DFT results

Crystal & Space group & Case & Method & Result & experimental value \\
\hline
half-Heusler YPdBi & F$\bar{4}$3m, #216 & - & PBE & shear modulus (Hill average) 36.87 GPa; Young's modulus (Hill average) 95.58 GPa; elastic constant C11 124.0 GPa; elastic constant C12 55.30 GPa; elastic constant C44 38.66 GPa; Poisson's ratio (Hill average) 0.296 & - \\
GdLaRu$_4$Si$_4$ & Cmmm, #65 & - & MACE-MPA-0 (machine-learned potential) & shear modulus (Hill average) 69.91 GPa; Young's modulus (Hill average) 176.9 GPa & - \\
PbSiGe$_2$ & Pmm2, #25 & - & MACE-MPA-0 (machine-learned potential) & shear modulus (Hill average) 19.51 GPa; Young's modulus (Hill average) 51.68 GPa; Poisson's ratio (Hill average) 0.325; longitudinal speed of sound in a polycrystal 3.550 km/s; transverse speed of sound in a polycrystal 1.809 km/s; elastic Debye temperature 202.4 K & - \\
NaSr$_2$O$_6$Br & Fm$\bar{3}$m, #225 & - & MACE-MPA-0 (machine-learned potential) & shear modulus (Hill average) 50.65 GPa; Young's modulus (Hill average) 128.5 GPa; elastic constant C11 179.4 GPa; elastic constant C12 48.99 GPa; elastic constant C44 42.75 GPa; Poisson's ratio (Hill average) 0.268 & - \\
hexagonal MoP & - & - & PET-MAD-S 1.6 (machine-learned potential) & shear modulus (Hill average) 136.8 GPa; Young's modulus (Hill average) 333.0 GPa; elastic constant C11 336.0 GPa; elastic constant C12 82.98 GPa; elastic constant C13 128.8 GPa; elastic constant C33 441.0 GPa & - \\
Li$_2$NbOsO$_6$ & R$\bar{3}$, #148 & - & MACE-MPA-0 (machine-learned potential) & shear modulus (Hill average) 68.03 GPa; Young's modulus (Hill average) 173.7 GPa; elastic constant C11 217.4 GPa; elastic constant C12 67.60 GPa; elastic constant C13 97.53 GPa; elastic constant C33 205.9 GPa & - \\
Pb$_3$ZnS$_2$Se$_2$ & Cm, #8 & - & MACE-MPA-0 (machine-learned potential) & shear modulus (Hill average) 5.02 GPa; Young's modulus (Hill average) 13.79 GPa; Poisson's ratio (Hill average) 0.372; longitudinal speed of sound in a polycrystal 2.075 km/s; transverse speed of sound in a polycrystal 0.937 km/s; elastic Debye temperature 98.10 K & - \\
SiC & R$\bar{3}$m, #166 & - & GFN1-xTB (tight binding) & shear modulus (Hill average) 124.9 GPa; Young's modulus (Hill average) 309.2 GPa; elastic constant C11 381.9 GPa; elastic constant C12 105.6 GPa; elastic constant C13 84.89 GPa & SiC (phase not stated): shear modulus 168 GPa (298 K), Young's modulus 430 GPa \\
face-centered cubic Mg & - & - & MEAM (force field) & shear modulus (Hill average) 18.29 GPa; Young's modulus (Hill average) 47.06 GPa; elastic constant C11 52.03 GPa; elastic constant C12 29.13 GPa; elastic constant C44 25.03 GPa; Poisson's ratio (Hill average) 0.287 & Mg (P63/mmc): Young's modulus 44.7 GPa, Poisson's ratio 0.291; Mg (hcp, P63/mmc): shear modulus 17 GPa \\
MgCdZn2Se4 & Cm & - & MACE-MPA-0 (machine-learned potential) & shear modulus (Hill average) 18.91 GPa; Young's modulus (Hill average) 50.12 GPa & - \\
Li$_2$Mg$_2$NP & R3m, #160 & - & SevenNet-0 (machine-learned potential) & shear modulus (Hill average) 46.37 GPa; Young's modulus (Hill average) 116.7 GPa; elastic constant C11 128.1 GPa; elastic constant C12 60.00 GPa; elastic constant C13 47.47 GPa; elastic constant C33 161.2 GPa & - \\
ordered Ge$_{0.7}$Si$_{0.3}$ & Imm2, #44 & - & SevenNet-l3i5 (machine-learned potential) & shear modulus (Hill average) 35.14 GPa; Young's modulus (Hill average) 91.10 GPa; Poisson's ratio (Hill average) 0.296; Vickers hardness (empirical estimate) 5.306 GPa; longitudinal speed of sound in a polycrystal 5.280 km/s; transverse speed of sound in a polycrystal 2.841 km/s & - \\
ordered ZnS$_{0.5}$Te$_{0.5}$ & P3m1, #156 & - & LDA & shear modulus (Hill average) 25.38 GPa; Young's modulus (Hill average) 67.33 GPa; elastic constant C11 98.92 GPa; elastic constant C12 48.32 GPa; elastic constant C13 40.81 GPa & - \\
LiAgF2 & P4/mmm & - & SevenNet-0 (machine-learned potential) & shear modulus (Hill average) 10.17 GPa; Young's modulus (Hill average) 28.71 GPa; elastic constant C11 60.63 GPa; elastic constant C12 45.34 GPa; elastic constant C13 48.30 GPa; elastic constant C33 89.59 GPa & - \\
CdZnSSe & R3m, #160 & using the HgZnSSe cell parameters & PBE & shear modulus (Hill average) 21.41 GPa; Young's modulus (Hill average) 56.36 GPa; elastic constant C11 83.90 GPa; elastic constant C12 36.02 GPa; elastic constant C13 31.42 GPa & - \\
Mn$_2$Ni$_4$AuSi & R$\bar{3}$m, #166 & - & SevenNet-l3i5 (machine-learned potential) & shear modulus (Hill average) 23.73 GPa; Young's modulus (Hill average) 67.60 GPa; elastic constant C11 224.6 GPa; elastic constant C12 122.4 GPa; elastic constant C13 100.9 GPa; elastic constant C33 240.3 GPa & - \\